DFT results

When Hf on Ga's site next to interstitial O in β-Ga2O3 (C2/m) is calculated with HSE06, the metastable charge-state transition level (1+/0) referenced to the VBM is 2.61 eV, the metastable charge-state transition level (1+/0) under the CBM is 1.57 eV, the metastable charge-state transition level (0/1−) referenced to the VBM is 2.25 eV and the metastable charge-state transition level (0/1−) under the CBM is 1.93 eV.